DFT results

compound & space group & case & method & remark & result \\
\hline
the reaction CH2C(C)CCHCHC* → CCHCHC* + CH2CC* on Ru(0001) & - & - & optB88-vdW//rev-vdW-DF2 & the same calculation in rev-vdW-DF2 missed its lab check & transition-state energy relative to the adsorbed reactant 0.71 eV \\
Ge-Ge bond oxidation by aqueous peracetic acid (Ge cluster model GeH(GeH$_3$)$_2$-GeH$_3$) & - & oxidation by a one-step mechanism, 1 mol dm⁻³ etchant, 3 explicit water molecules added & ωB97M-V/SMD//B3LYP-D4 & this method missed its lab check & electronic complexation energy (reactant complex minus separated reactants) -36.7 kJ mol⁻¹; relative electronic energy of the product complex (separated reactants set to zero) -388.5 kJ mol⁻¹ \\
single Cu atom on unsupported 1H-phase MoS$_2$ monolayer with one Mo atom removed & - & - & RPBE on r2SCAN+rVV10 geometries & not checked against measurements; the saddle is unconfirmed; leaving the opening costs more & cross-layer diffusion barrier starting at the landing site 0.03 eV \\
Ta$_2$O$_5$ (amorphous) & - & one N2 molecule, most favorable site in one cell, center to nearest glass atom 2.55 Å before insertion, shortest contact after insertion 2.50 Å for N–Ta, no thermal motion & r2SCAN+rVV10 & a learned potential made the glass & net Bader charge on the molecule -0.03 e; guest molecule bond length 1.111 Å; maximum displacement d$_{max}$ of any glass atom 0.17 Å; ΔE$_{strain}$ of the amorphous host 0.20 eV \\
α-quartz GeO2 & P3121 & vacancy of O, charge +1, spin 1/2, about C1 symmetry, nucleus: Ge with 4 O at 1.74 to 1.75 Å, 3.18 Å from the atom with the most spin & HSE06 & this charge is never the stable one & nuclear quadrupole coupling constant C$_Q$ of ⁷³Ge 8.69 MHz; η$_{EFG}$ 0.70; net spin within the atom's Voronoi cell 0.013 electrons; atomic s spin population ρ$_s$ (PAW sphere) 0.007 electrons; integrated p spin density inside the atomic PAW sphere 0.008 electrons; integrated d spin density inside the atomic PAW sphere 0.001 electrons \\
wurtzite Ga$_{0.75}$Sc$_{0.25}$N doped with 2.08% Lu on the cation sites & - & stress-free, Ga$_{35}$Sc$_{12}$LuN$_{48}$ SQS supercell, one configuration & r2SCAN+rVV10 & - & average Bader charge per Ga atom 1.65 e; average Bader charge per Sc atom 1.89 e; average Bader charge per Lu atom 1.93 e; average Bader charge per N atom -1.71 e \\
non-crystalline In–Ga–Zn oxide with [In]:[Ga]:[Zn] = 3:1:1 & - & O atom (bonded to 1 In and 3 Zn; 3.80 Å from the defect) at an O vacancy holding one H (charge +1; as H on metal; the missing O was bonded to 2 In and 1 Zn; nearest metals In at 1.8 Å, Zn at 1.9 Å, In at 2.1 Å, In at 3.3 Å and Zn at 3.4 Å) & r²SCAN & such values missed their lab check; a learned potential made the glass; includes a lasting rearrangement of the glass; the sign means little, as η is near 1 & ¹⁷O quadrupolar coupling constant C_Q 2.59 MHz; quadrupolar asymmetry 0.96 \\
gas-phase reaction Ru(CO)4(CNMe) → Ru(CO)4 + CNMe & - & CNMe: methyl isocyanide & r2SCAN-D4//PBE0-D3(BJ) & this method missed its lab check & BDE at 298 K 172.2 kJ mol⁻¹ \\
non-crystalline In–Ga–Zn oxide with [In]:[Ga]:[Zn] = 1:3:2 & - & O atom (bonded to 1 In, 1 Ga and 1 Zn; 3.40 Å from the defect) at an O vacancy holding one H (charge +1; as H on metal; the missing O was bonded to 2 In, 1 Ga and 1 Zn; nearest metals Ga at 1.7 Å, In at 2.1 Å, In at 2.6 Å, Zn at 2.6 Å and Ga at 3.7 Å) & LAK on r2SCAN geometries & such values missed their lab check; a learned potential made the glass & ¹⁷O quadrupolar coupling constant C_Q 4.68 MHz \\
low-density non-crystalline InGaZnO$_4$ (mass density 4.75 g/cm³) & - & O vacancy (charge +1; the missing O was bonded to 2 In and 1 Ga; nearest metals Ga at 1.8 Å, In at 2.1 Å, Zn at 3.3 Å, In at 3.5 Å and In at 3.7 Å) & HSE06 on r2SCAN geometries & not checked against measurements; a learned potential made the glass; this form is never the stable one in HSE06 & rms width of the whole ESR spectrum from In, Ga and H hyperfine coupling 152.1 mT; overall ESR hyperfine broadening from In, Ga and H nuclei (standard deviation σ, single dominant nucleus excluded) 40.8 mT; participation ratio P of the spin distribution (~170-atom cell, whole cell = 1) 0.043 \\
the reaction SiCl3* → SiCl2* + Cl* on Co(0001) & - & - & harmonic transition-state theory on r2SCAN+rVV10//rev-vdW-DF2 & the same calculation in rev-vdW-DF2 missed its lab check on barriers & decadic logarithm of the forward rate coefficient in s⁻¹ at 200 °C 12.2; decadic logarithm of the forward rate coefficient in s⁻¹ at 300 °C 12.2; decadic logarithm of the forward rate coefficient in s⁻¹ at 400 °C 12.3; log10 k$_b$ (s⁻¹ per site, unit coverages) at 300 °C 6.7 \\
hydrogen interstitial in a-In$_2$O$_3$ & - & model 7 (180 atoms/cell), Fermi level at E$_C$, reservoir ½H$_2$ & HSE06 (relaxed in HSE06) & a learned potential made the glass; not checked against measurements & formation energy at the most stable site in charge state -1 (hydride only at charge -1) 1.18 eV \\
rutile magnesium fluoride & - & P interstitial defect & r2SCAN with HSE06 band edges & a lower state may be missing; a charge may not be stable; the host's gap may be too narrow & (−1/−2) CTL above the VBM 8.08 eV; (−1/−2) CTL below the CBM 1.38 eV \\
hydroxylated α-cristobalite SiO$_2$(101) (single silanols, 4.9 OH/nm²) & - & Hf atom (in C6H19BHfN3O2; bonded to 3 N and O, and to O of the surface) of the adsorbed product of the step B-O-H* + Hf(NMe2)4 → B-O-Hf(NMe2)3* + HNMe2 (earlier: BCl3 binds at O-H and loses Cl as HCl, then H2O replaces the grafted group's Cl with OH, releasing HCl (twice)), at a coverage of 0.61/nm² & r2SCAN on r2SCAN+rVV10 geometries & the product may have lower forms & ground-state QTAIM charge of Hf 2.41 e; Bader charge of Hf with the core hole (hole charge included) 2.43 e; Bader electron gain ΔN of the adsorbate in response to core ionization (overestimates the transferred charge) 0.10 \\
BN & F-43m & Co on B's site, charge -1, 3 unpaired electrons & r2SCAN + T-matrix & not checked against measurements; the defect's scattering is probably a little low; a weak resonance can come from the cell's size; leaves out scattering by the defect's spin or reorientation & phonon-scattering resonance frequency f$_{res}$ 7.1 THz \\
β-MoSi2 & P6222 & interstitial Ti & DD-RSH-CAM & an unsure finite-size correction; a lower state may be missing; less sure for a partly filled d or f shell; a charge may not be stable; this method missed its lab check & (+2/0) CTL above the VBM 0.02 eV; (+2/0) CTL below the CBM 0.34 eV \\